1. RhCu in P-6m2, #187, -1% biaxial strain in the (0001) plane: PBEsol volume 13 A^3/atom